At the HSE06 hybrid DFT level, interstitial Sb (Sb_i) diffusion in HfSiO4 (hafnium silicate) [I41/amd, #141] (path: the lowest for long-range travel along one line, charge -1) (remark: not checked against measurements) shows a migration barrier Em of 0.63 eV.
At the optB86b-vdW on r²SCAN geometries level, interstitial Mg (Mg_i) diffusion in TaC (tantalum carbide) [Fm-3m, #225] (remark: not checked against measurements) shows an Em (3D) of 1.68 eV and a formation energy of the highest transition state for Mg migration, referenced to bulk Mg of 11.32 eV.
At the r2SCAN meta-GGA level, C migration by the vacancy mechanism in Si2N2O [Cmc21] (path: the lowest for long-range travel along one line, on N's site, paired with a vacancy of N, charge 0) (remark: not checked against measurements) shows a migration barrier Em of 5.26 eV.
At the optB86b-vdW on r²SCAN geometries level, Cd diffusing by the vacancy mechanism in AuAl2 (purple plague) [Fm-3m, #225] (occupying the Al lattice site, associated with a missing Al atom) (remark: not checked against measurements; activation energies built on it missed their lab check) shows an Em (3D) of 0.91 eV and a peak energy of the highest impurity–vacancy exchange step, measured from the most strongly bound impurity–vacancy pair of 0.62 eV.
According to RPBE on r²SCAN geometries, interstitial Zn (Zn_i) diffusion in AlTi2N [P63/mmc, #194] (remark: not checked against measurements) has a migration barrier within the (001) plane of 0.30 eV, an upper bound on the migration barrier for three-dimensional diffusion of 6.35 eV and a formation energy of the highest transition state for Zn migration, referenced to bulk Zn of 1.99 eV.
At the r2SCAN meta-GGA level, Na migration by the vacancy mechanism in wurtzite BeO [P63mc] (path: the lowest for long-range travel within one plane, on Be's site, paired with a vacancy of Be, charge -3) (remark: the pair may not be bound; not checked against measurements) shows a migration barrier Em of 1.91 eV, a ΔVm (> 0 if the migration barrier rises under compression) of 2.1 Å3, a strain derivative of the migration barrier for biaxial strain in the (001) plane (tensile positive) of -99 meV/%, a lower limit over orientations of the slope of hopping barrier versus tensile strain, uniaxial loading along [100] of -85 meV/% and an upper limit over orientations of the slope of hopping barrier versus tensile strain, uniaxial loading along [100] of 2 meV/%.
According to r2SCAN meta-GGA, the Si vacancy on Si-terminated ThSi2-type LaSi2(101) (ideal cut) (remark: this method missed its lab check on pure metals' adatoms; its lowest form is 2 × Si vacancy plus Si adatom; a lower form of the defect may exist; may not be converged with the cell's size; uses lower magnetic states in which it wasn't relaxed; another, rearranged cut of this plane is lower; this ideal face wouldn't be stable in equilibrium) has a hopping barrier along [010] of 1.27 eV, a hopping barrier along [010] measured from the deepest metastable state on the hop path of 1.11 eV and a transition-state energy relative to the unreconstructed defect for migration along [010] of 1.24 eV.
At the optB86b-vdW on r²SCAN geometries level, Sn diffusing by the vacancy mechanism in Ti3SiC2 (titanium silicon carbide) [P63/mmc, #194] (occupying the Si lattice site, associated with a missing Si atom) (remark: not checked against measurements; activation energies built on it missed their lab check) shows a migration barrier within the (001) plane of 0.85 eV and a peak energy of the highest impurity–vacancy exchange step, measured from the most strongly bound impurity–vacancy pair of 0.85 eV.
At the RPBE on r²SCAN geometries level, vanadium diffusing by the vacancy mechanism in Ti5Si3 (pentatitanium trisilicide) [P63/mcm, #193] (occupying the Ti lattice site, associated with a missing Ti atom) (remark: not checked against measurements; activation energies built on it missed their lab check) shows an activation energy for migration in the [001] direction of 2.88 eV, an upper bound on the migration barrier for three-dimensional diffusion of 3.41 eV and a peak energy of the highest impurity–vacancy exchange step, measured from the most strongly bound impurity–vacancy pair of 2.20 eV.
At the RPBE on r²SCAN geometries level, Ga migration by the interstitial mechanism in Ta4N3 [I4/mmm] (vacancy-ordered rock-salt structure) (remark: not checked against measurements; a lower path may be missing) shows a migration barrier within the (001) plane of 4.23 eV, an upper bound on the migration barrier for three-dimensional diffusion of 4.62 eV and a formation energy of the highest transition state for Ga migration, referenced to bulk Ga of 8.78 eV.
At the r2SCAN meta-GGA level, interstitial Mn (Mn_i) diffusion in zircon (ZrSiO4) (path: the lowest for long-range travel along one line, charge 0) (remark: an unconfirmed saddle; not checked against measurements) shows a migration barrier Em of 0.09 eV and a ΔVm (> 0 if the migration barrier rises under compression) of -0.7 Å3.
At the GGA-PBEsol level, diffusion of the pair of substitutional Si and a vacancy on Cu sites in bulk θ-CuAl2 (remark: not checked against measurements; a path might leave an antisite behind) shows a migration activation energy of 1.03 eV.
According to optB86b-vdW on r²SCAN geometries, Mo migration by the vacancy mechanism in RuSi [Pm-3m] (on Si's site, paired with a vacancy of Si) (remark: not checked against measurements; an upper bound; activation energies built on it missed their lab check) has an Em (3D) of 2.89 eV and a peak energy of the highest impurity–vacancy exchange step, measured from the most strongly bound impurity–vacancy pair of 2.11 eV.
At the RPBE on r²SCAN geometries level, Zr diffusing by the vacancy mechanism in Ti2CN [I41/amd, #141] (ordered compound, not a random alloy, X_Ti–V_Ti pair (X = migrating atom)) (remark: not checked against measurements; activation energies built on it missed their lab check) shows an activation energy for migration in the [100] direction of 4.35 eV, an upper bound on the migration barrier for three-dimensional diffusion of 4.75 eV and a peak energy of the highest impurity–vacancy exchange step, measured from the most strongly bound impurity–vacancy pair of 4.02 eV.
According to RPBE, diffusion of the pair of substitutional Al and a vacancy on Si sites along the Σ11 (113)[1-10] symmetric tilt grain boundary in fluorite CoSi2 (remark: not checked against measurements; a lower path may exist) has a migration barrier Em, [1-10] direction of 2.15 eV, a migration barrier Em, [33-2] direction of 2.37 eV, a lowest-direction migration energy relative to bulk of 0.40 eV and a migration barrier in the easiest direction minus the bulk's, plus the segregation energy of -1.59 eV.
According to GGA-PBEsol, interstitial Cl (Cl_i) diffusion in alpha-quartz germanium dioxide (path: the lowest for long-range travel along one line, charge -1) (remark: not checked against measurements) has a migration barrier Em of 0.12 eV.